First-principles data

| Compound | Symmetry | Case | Theory | Maximum long-time d-shell magnetic moment in the paramagnetic phase [Bohr magnetons] | Instantaneous d-shell moment (maximum over sites) [Bohr magnetons] |
|---|---|---|---|---|---|
| ilmenite-type ZnTiO<sub>3</sub> | R-3, #148 | nickel on the zinc site, 25% Ni | PBEsol+DMFT | 1.856 | 1.899 |
| RuAl<sub>2</sub> | I4/mmm, #139 | bismuth on the aluminum site, 1 in 18 | PBEsol+DMFT | 0.182 | 1.405 |
| RuAgBi<sub>2</sub>O<sub>6</sub> | R3, #146 | - | PBEsol+DMFT | 2.278 | 2.606 |
| Ti<sub>4</sub>P<sub>3</sub> | I-43d, #220 | neutral phosphorus-on-titanium antisite defect, 28-atom cell | PBEsol+DMFT | 0.117 | 1.632 |
| MgV<sub>2</sub>O<sub>4</sub> | I4<sub>1</sub>/amd, #141 | gold on the vanadium site, 1 in 8 | PBEsol+DMFT | 1.917 | 2.160 |
| TiCoPtAl | R3m, #160 | - | PBEsol+DMFT | 1.225 | 1.651 |
| MnCo<sub>2</sub>Ge | Fm-3m, #225 | iridium on the manganese site, 12.5% Ir | PBEsol+DMFT | 3.392 | 3.574 |
| Sc<sub>2</sub>I<sub>3</sub> | C2/m, #12 | titanium on the scandium site (4-fold site), 25% Ti | PBEsol+DMFT | 1.076 | 1.756 |